Calculated properties

According to B3LYP-D4/C-PCM, the first intermediate along the aqueous acid-hydrolysis pathway, with H₃O⁺, for the Si-O bond of SiF₃-OSiH₃ (SiO₂ cluster) (4 further explicit waters, etchant at 1 mol/L, associative path; at this point: adduct) has an internuclear distance of the scissile Si–O bond to the leaving group of 1.659 Å. At the B3LYP-D4/C-PCM level, the first saddle point on the reaction path for Si–O bond rupture by H₃PO₄ in water-solvated Si(OH)₃-OSiH₃ (cluster model for SiO₂) (2 further explicit waters, etchant at 1 mol/L, associative path; at this point: Si-O forms) (remark: a structure keeps a stray imaginary mode) shows an internuclear distance of the scissile Si–O bond to the leaving group of 1.672 Å, a magnitude of the imaginary wavenumber of 115 cm^-1, a bond-forming Si–O distance of 2.198 Å and a forming bond–leaving group bond angle of 179 deg. At the B3LYP-D4/C-PCM level, the second transition state in the aqueous cleavage of the Si-O bond of Si(OH)3-OH by H3PO4 (4 further explicit waters, etchant at 1 mol/L, associative path; at this point: H transfer) shows an internuclear distance of the scissile Si–O bond to the leaving group of 1.683 Å and a magnitude of the imaginary wavenumber of 500 cm^-1. At the B3LYP-D4/C-PCM level, the first transition state in the aqueous cleavage of the Si-O bond of SiF-O at a corner of the prism Si6O9, on the edge between its two triangles, whose other corners bear H (a cluster model of SiO2) by HF (3 further explicit waters, etchant at 1 mol/L, associative path; at this point: Si-F forms and H transfer) shows an internuclear distance of the scissile Si–O bond to the leaving group of 1.627 Å, a magnitude of the imaginary wavenumber of 215 cm^-1, a bond-forming Si–F distance of 2.305 Å and a forming bond–leaving group bond angle of 81 deg. At the B3LYP-D4/C-PCM level, the second transition state in the aqueous cleavage of the Si-O bond of Si(CH3)(OH)2-OSi(OH)3 (a cluster model of a low-k organosilicate) by water (helped by NH3) (3 further explicit waters, etchant at 1 mol/L, associative path; at this point: Si-O breaks) shows an internuclear distance of the scissile Si–O bond to the leaving group of 2.309 Å and a magnitude of the imaginary wavenumber of 158 cm^-1. According to B3LYP-D4/C-PCM, the second transition state in the aqueous cleavage of the Si-O bond of Si(OH)3-OHf(OH)3 (a cluster model of a silicate of Hf) by F⁻ (3 further explicit waters, etchant at 1 mol/L, associative path; at this point: 2 H transfers) has an internuclear distance of the scissile Si–O bond to the leaving group of 1.771 Å and a magnitude of the imaginary wavenumber of 725 cm^-1. According to ωB97X-D3(BJ), the gas-phase proton-transfer reaction SiH(CH₃)₂(OH) + H₂O → SiH(CH₃)(OH)₂ + CH₄ has a length of the new silicon–oxygen bond in the first reaction product of 1.65 Å, a Mayer bond order (MBO) of the newly formed Si–O bond in the first product of 1.19, a Hirshfeld atomic charge of silicon in product 1 of 0.46 e, a H-C bond length in the second product (bond formed by the reaction) of 1.10 Å and a Mayer's bond order for the new hydrogen-carbon bond in the second-listed product of 1.00. According to B3LYP-D4/C-PCM, the first intermediate in the aqueous cleavage of the Si-O bond of Si(CH3)F2-OSiH3 (a cluster model of a low-k organosilicate) by HF with H3O⁺ (3 further explicit waters, etchant at 1 mol/L, its parts already together, associative path; at this point: adduct) has an internuclear distance of the scissile Si–O bond to the leaving group of 1.697 Å. According to B3LYP-D4/C-PCM, the third transition state in the aqueous cleavage of the Si-O bond of Si(OH)3-OH by H3PO4 (1 further explicit water, etchant at 1 mol/L, associative path; at this point: Si-O breaks) has an internuclear distance of the scissile Si–O bond to the leaving group of 2.327 Å and a magnitude of the imaginary wavenumber of 100 cm^-1. According to B3LYP-D4/C-PCM, the third intermediate in the aqueous oxidation of the Si-Si bond of SiF3-SiH3 (a cluster model of silicon) by HO2⁻ (3 further explicit waters, etchant at 1 mol/L, multistep oxidation; at this point: adduct) has a d(Si–O) of the new bond of 1.772 Å and an angle between the newly formed bond and the leaving-group bond of 88 deg. According to B3LYP-D4/C-PCM, the fourth intermediate in the aqueous cleavage of the Si-N bond of Si(NHSiH3)(NH2)2-NH2 (a cluster model of silicon nitride) by H3PO4 (3 further explicit waters, etchant at 1 mol/L, associative path; at this point: adduct) has a d(Si–O) of the new bond of 1.638 Å and an angle between the newly formed bond and the leaving-group bond of 92 deg. According to B3LYP-D4/C-PCM, TS3 for Si–O bond cleavage in SiF₃-OSi(OH)₃ (SiO₂ cluster model) by aqueous HF₂⁻ (no further explicit waters, etchant at 1 mol/L, associative path; at this point: Si-O breaks) has an internuclear distance of the scissile Si–O bond to the leaving group of 3.041 Å and a magnitude of the imaginary wavenumber of 54 cm^-1. At the B3LYP-D4/C-PCM level, intermediate 2 of the aqueous Si(OSiH₃)₂(OH)-OH + HF reaction (Si-O bond breaking, cluster model of SiO₂) (3 further explicit waters, etchant at 1 mol/L, associative path; at this point: adduct) shows an internuclear distance of the scissile Si–O bond to the leaving group of 1.675 Å and an angle between the newly formed bond and the leaving-group bond of 92 deg. According to B3LYP-D4/C-PCM, the third transition state in the aqueous cleavage of the Si-O bond of Si(OH)2-O in the ring Si(OH)2O(SiH2O)3 (a cluster model of SiO2) by H3PO4 with H3O⁺ (3 further explicit waters, etchant at 1 mol/L, its parts already together, associative path; at this point: Si-O breaks and 2 H transfers) has an internuclear distance of the scissile Si–O bond to the leaving group of 1.871 Å and a magnitude of the imaginary wavenumber of 598 cm^-1. At the B3LYP-D4/C-PCM level, the first intermediate in the aqueous cleavage of the Si-O bond of SiF3-OTi(OH)3 (a cluster model of a silicate of Ti) by HF with H3O⁺ (3 further explicit waters, etchant at 1 mol/L, its parts already together, associative path; at this point: adduct) shows an internuclear distance of the scissile Si–O bond to the leaving group of 1.661 Å. According to B3LYP-D4/C-PCM, the third transition state for Si–O bond cleavage in Si(OH)₂F-OSi(OH)₃ (SiO₂ cluster model) by H₃PO₄ in water (no further explicit waters, etchant at 1 mol/L, associative path; at this point: Si-O breaks) has an internuclear distance of the scissile Si–O bond to the leaving group of 2.248 Å and a magnitude of the imaginary wavenumber of 102 cm^-1.